{"formula": "La7Pd3", "sg": "P63mc", "case": "neutral La vacancy, site 6c at 0.46 0.54 0.52, La-rich", "xc": "r2SCAN", "formation energy [eV]": 1.65}
{"formula": "Cr₂AlC MAX phase", "sg": "P6₃/mmc", "case": "neutral chromium vacancy defect, Cr-rich", "xc": "r2SCAN", "formation energy [eV]": 2.29}
{"formula": "Ca₃IrO₆", "sg": "P2₁/c", "case": "neutral oxygen vacancy defect, site 4e at 0.4 0.22 0.07, O-rich", "xc": "r2SCAN", "formation energy [eV]": 3.34}
{"formula": "LaGa₂", "sg": "P6/mmm", "case": "neutral lanthanum vacancy defect, La-rich", "xc": "r2SCAN", "formation energy [eV]": 4.26}
{"formula": "CaRuGa₂", "sg": "Pnma", "case": "neutral calcium vacancy defect, Ca-rich", "xc": "r2SCAN", "formation energy [eV]": 2.66}
{"formula": "YPd₃S₄", "sg": "Pm3̄n", "case": "neutral palladium vacancy defect, Pd-rich", "xc": "r2SCAN", "formation energy [eV]": 0.67}
{"formula": "LaAuSb", "sg": "P63/mmc", "case": "neutral Au vacancy, Au-rich", "xc": "r2SCAN+rVV10", "formation energy [eV]": 0.82}
{"formula": "Cu2Au6Al", "sg": "Fmmm", "case": "neutral Au vacancy, site 8h at 0 0.35 0, Au-rich", "xc": "r2SCAN", "formation energy [eV]": 0.57}
{"formula": "TiAs", "sg": "P6₃/mmc", "case": "neutral arsenic vacancy defect, site 2a at 0 0 0, As-rich", "xc": "r2SCAN", "formation energy [eV]": 3.75}
{"formula": "NbV₃O₈", "sg": "Cm", "case": "neutral vanadium vacancy defect, site 2a at 0.3 0 0.97, V-rich", "xc": "r2SCAN+U", "formation energy [eV]": 4.21}
{"formula": "BaSe₂", "sg": "C2/c", "case": "neutral selenium vacancy defect, Se-rich", "xc": "r2SCAN+rVV10", "formation energy [eV]": 0.97}
{"formula": "Ba₂ZrSnO₆", "sg": "Fm3̄m", "case": "neutral oxygen vacancy defect, O-rich", "xc": "r2SCAN", "formation energy [eV]": 5.15}
{"formula": "VWO₄", "sg": "Cmmm", "case": "neutral vanadium vacancy defect, V-rich", "xc": "r2SCAN+U", "formation energy [eV]": 4.70}
{"formula": "HfZr₅", "sg": "P6/mmm", "case": "neutral zirconium vacancy defect, site 4h at 1/3 2/3 0.25, Zr-rich", "xc": "r2SCAN", "formation energy [eV]": 1.87}
{"formula": "Ba₂YFe₃O₈", "sg": "P4/mmm", "case": "neutral iron vacancy defect, site 2h at 0.5 0.5 0.16, Fe-rich", "xc": "r2SCAN+U", "formation energy [eV]": 4.21}
{"formula": "Mg₅MnRh₆", "sg": "Cmmm", "case": "neutral manganese vacancy defect, Mn-rich", "xc": "r2SCAN", "remark": "ends as Rh on Mn's site beside a vacancy of Rh", "formation energy [eV]": 2.56}